Rb2CuAuCl6 [I4/mmm]; r²SCAN+rVV10; density 4.18 g cm⁻³; energy relative to competing phases -3 meV atom⁻¹; cohesive energy 3.11 eV per atom
ThTeS [Pnma]; r²SCAN+rVV10; density 8.25 g cm⁻³; energy relative to competing phases -98 meV atom⁻¹; cohesive energy 5.95 eV per atom